Simulation summary

Q: What does DFT-HSE06 give for BaCaRe2O6 (space group Pmc2_1)?
A: The calculated E$_g$^dir is 2.72 eV, the mass density is 8.56 g/cm^3 and the formation energy ΔE$_{cp}$ relative to the most competing phases is 60 meV atom⁻¹.